RPBE at r2SCAN's lattice gives the complex formed by substitutional germanium and a chlorine interstitial defect in Si (C1 geometry, q = +1) (remark: may depend on the cell's size and k-points) an interatomic distance d_Cl–Si from the defect Cl, averaged over 2 adjacent Si atoms of 2.168 Å.

r2SCAN predicts that chlorine incorporated on the carbon sublattice in 4H-CSi (4H polytype, charge state -1, point group Cs) has an interatomic distance d_Cl–Si from the defect Cl, averaged over 2 adjacent Si atoms of 2.201 Å and a total spin magnetic moment of 0 Bohr magnetons.